Formula; Symmetry; System; Theory; Remark; Result; lab value
Pd2AgCd; I4/mmm; -; r²SCAN; -; volume 16.5 Å³ per atom; -
Ac3Au3Sb4; #220; -; HSE06; -; calculated band gap 0.95 eV; -
Pd3PtHg4; #139; (211) face; r²SCAN; -; surface energy 0.97 J/m²; -
ScTiN2; #129; -; r2SCAN+rVV10; -; contrast of the reflectance between polarisations at 633 nm 23 points; -
ordered Mg0.5Hg0.25Cd0.25Se; #121; -; derived from AMSET without the carriers' screening of phonons (r2SCAN's bands fitted to HSE06's, with spin-orbit coupling), and from the phonons' Boltzmann equation (r2SCAN+rVV10); -; peak figure of merit with electrons at 600 K for the lattice scaled from 300 K 0.18; -
ScPd5As; #123; -; r²SCAN; -; resistivity at 300 K 17.2 μΩ cm; -
RbHfNOF6; #156; -; r2SCAN+rVV10; -; formation energy -2.84 eV per atom; -
ZnAl2GeAs4; #121; start: r²SCAN; GW (G0W0@r2SCAN); -; calculated band gap 1.76 eV; -
Rb3K3BaHfNb6O21; #146; -; r²SCAN; -; "largest longitudinal piezoelectric stress coefficient 7.79 C/m²; largest longitudinal piezoelectric strain coefficient 218.8 pC/N; largest longitudinal piezoelectric voltage coefficient 101.1 mV m/N; largest piezoelectric shear coefficient 438.0 pC/N; hydrostatic piezoelectric coefficient 24.0 pC/N; largest coupling of a longitudinal thickness vibration 53.2 %"; -
KSr3Ta4O12; #204; (310) face; r²SCAN; -; surface energy 1.23 J/m²; -
ThZr6Ni7In3PbBi3; R3; temperature: 300; r2SCAN+rVV10; -; "lattice thermal conductivity in its best direction at 300 K by the Boltzmann equation in r2SCAN 5.72 W/(m K); mean lattice thermal conductivity with one isotope of each element at 300 K by the Boltzmann equation in r2SCAN 5.66 W/(m K); share of the heat-carrying phonons' scattering that is by four-phonon collisions at 300 K by the Boltzmann equation in r2SCAN 2.2 %; free path beyond which half of the heat is carried at 300 K by the Boltzmann equation in r2SCAN 91.7 nm; lattice thermal conductivity along a at 300 K by the Boltzmann equation in r2SCAN 5.57 W/(m K); lattice thermal conductivity along b at 300 K by the Boltzmann equation in r2SCAN 5.57 W/(m K)"; -
Cu; #225; -; r²SCAN; -; "share of the positive part of the expansion at 300 K that modes with a negative Grüneisen parameter cancel, by r2SCAN 0.00 %; mean linear thermal expansion at 300 K in the full quasi-harmonic approximation by r2SCAN 16.1 10⁻⁶/K"; linear thermal expansion coefficient 16.5 10⁻⁶/K (fcc, 293 K)
TlBiGe2Te6; R3; -; r2SCAN+rVV10; -; volume 32.8 Å³ per atom; -
Ca8Cr3RhV4O24; #2; -; r2SCAN+U; -; formation energy -2.77 eV per atom; -
CuAlSi2As4; #121; -; r²SCAN; -; bulk modulus 81 GPa; -
LiSc3Se4; #166; -; r²SCAN; -; net magnetic moment 0.00 μB per atom; -
Zr2TaNb6Pb; #51; -; PBEsol; -; bulk modulus 142 GPa; -
Co5In11; P2/m; double counting: fixed, bands: r2scan, kelvin: 600; r2SCAN+DMFT at 600 K with a fixed double counting; with mostly assumed scattering; "paramagnet's power factor at 600 K by DMFT 12.4 μW/(cm K²); paramagnet's electronic thermal conductivity at 600 K by DMFT 6.2 W/(m K)"; -
ordered Hf0.5Zr2.5N4; #11; -; r²SCAN; -; net magnetic moment 0.00 μB per atom; -
SiO2; C2/c; temperature: 300; Boltzmann equation in PET-MAD, on a structure that the potential relaxed and DFT didn't; -; "mean lattice thermal conductivity at 300 K by the Boltzmann equation in a learned potential 3.69 W/(m K); mean lattice thermal conductivity with one isotope of each element at 300 K by the Boltzmann equation in a learned potential 3.70 W/(m K); mean width of the phonons, as a share of their frequency, at 300 K by the Boltzmann equation in a learned potential 1.80 %; share of the lattice thermal conductivity that is tunnelling between modes at 300 K by the Boltzmann equation in a learned potential 23.00 %; share of the heat-carrying phonons' scattering that is by four-phonon collisions at 300 K by the Boltzmann equation in a learned potential 14.0 %; free path beyond which half of the heat is carried at 300 K by the Boltzmann equation in a learned potential 10.4 nm"; SiO2 (amorphous, vitreous silica): thermal conductivity 1.34 W/(m K) (300 K)
Ti4N3; Cmmm; -; r²SCAN; -; resistivity at 300 K 29.8 μΩ cm; -
Hf3TiNi2Pd2Ge4; Cmm2; -; r²SCAN; -; "shear modulus 74 GPa; Young's modulus 190 GPa"; -
HfWCo2Si2; #115; -; r²SCAN; -; calculated band gap 0.50 eV; -
CaLu3CO3; #214; -; r²SCAN; -; "width of the clear window above the lowest plasmon 0.00 eV; width of the hyperbolic range of photon energy 0.00 eV; chroma C* 10; lightness L* 39; redness a* 1; yellowness b* -10"; -
Ca3BC17; #38; spin-orbit: if heavy; r2SCAN with the coupling to phonons; -; Sommerfeld coefficient γ in r2SCAN, with any correction for spin-orbit coupling 19.77 mJ/(mol K²); -
ordered BaHf0.5Ti0.5O3; #225; -; HSE06; -; volume 13.5 Å³ per atom; -
YGe2Si6O; #166; (0001) face; r²SCAN; -; surface energy 1.12 J/m²; -
Mn7Co; #229; -; r²SCAN; -; net magnetic moment 0.71 μB per atom; -
ScHf2Ta3C6; C2/m; -; r²SCAN; -; formation energy -0.92 eV per atom; -
CaMg5Ta2O2N6; Pc; -; r²SCAN; -; "largest longitudinal piezoelectric stress coefficient 5.47 C/m²; largest longitudinal piezoelectric strain coefficient 63.2 pC/N; largest longitudinal piezoelectric voltage coefficient 134.4 mV m/N; largest piezoelectric shear coefficient 121.9 pC/N; hydrostatic piezoelectric coefficient 11.0 pC/N; largest coupling of a longitudinal thickness vibration 34.2 %"; -
Hf2Ir; #227; -; r²SCAN; -; bulk modulus 167 GPa; -
SeOF2; #29; -; at 0 K, r2SCAN+D4; -; "largest clamped n³r 58.7 pm/V; clamped n³r over the permittivity along the field in the best direction 12.68 pm/V; largest clamped Pockels coefficient r 13.72 pm/V"; -